GeSSe in Pmm2, #25, 2D form, layer count 2 by HSE06+D3 => calculated band gap 1.11 eV